Computed values

| Crystal | Space group | System | Theory | Remark | Result |
|---|---|---|---|---|---|
| CuAg | P4/nmm | - | WC | - | D(E) averaged from about 0.2 eV below to about 0.2 eV above E_F 0.284 states/eV per atom |
| ordered Ga₀.₂₅In₀.₇₅As | P2/m | under an applied pressure of 6 GPa | LDA (VWN) | - | D(E) averaged from about 0.2 eV below to about 0.2 eV above E_F 0.371 states/eV per atom |
| NiZrSi₄ | R3̄m | - | LDA | - | D(E) averaged from about 0.2 eV below to about 0.2 eV above E_F 0.275 states/eV per atom |
| W2MoSi | Ama2 | on the lattice of V2MoSi | PBEsol | - | D(E) averaged from about 0.2 eV below to about 0.2 eV above E_F 0.389 states/eV per atom |
| ZnTi₄ | I4/mmm | biaxial ε_∥ = -1.2%, (100) plane | r²SCAN+D3(BJ)-ATM | - | D(E) averaged from about 0.2 eV below to about 0.2 eV above E_F 1.216 states/eV per atom; strain-induced change in total energy 3.196 meV per atom; mean biaxial stress (tension positive) -2.377 GPa |
| Cu₂CaSiAs | I4mm | lattice parameters set to CaPd₂SiAs values | LDA | - | D(E) averaged from about 0.2 eV below to about 0.2 eV above E_F 0.233 states/eV per atom |
| W2Cu | Fmmm | on the lattice of W2Ag | PBEsol | - | D(E) averaged from about 0.2 eV below to about 0.2 eV above E_F 0.700 states/eV per atom; mean Fermi velocity ⟨v_F⟩ 4.788 10⁵ m/s |
| Ti6Al2C | P-62m | on the lattice of Ti6Ga2C | HSE06 | - | D(E) averaged from about 0.2 eV below to about 0.2 eV above E_F 0.404 states/eV per atom |
| Co₂GdGe₂ | I4/mmm | - | PBEsol+SOC | not the ground state | D(E) averaged from about 0.2 eV below to about 0.2 eV above E_F 0.704 states/eV per atom; maximum local spin moment 6.749 μB; maximum absolute local orbital moment 0.043 μB |
| Sn₂AsS | R3̄m | uniaxially strained by -3.6% along [112̄0] | PBEsol | - | D(E) averaged from about 0.2 eV below to about 0.2 eV above E_F 0.489 states/eV per atom; mean Fermi velocity ⟨v_F⟩ 6.983 10⁵ m/s; axial stress under uniaxial loading (tensile positive) -1.990 GPa |
| ScHf₂N | P6₃/mmc | uniaxially strained by -1.2% along [112̄0] | PBEsol | - | D(E) averaged from about 0.2 eV below to about 0.2 eV above E_F 1.044 states/eV per atom; strain-induced change in total energy 1.864 meV per atom; axial stress under uniaxial loading (tensile positive) -2.754 GPa |
| CsNiH | Cmcm | - | r²SCAN+rVV10 | - | D(E) averaged from about 0.2 eV below to about 0.2 eV above E_F 0.323 states/eV per atom |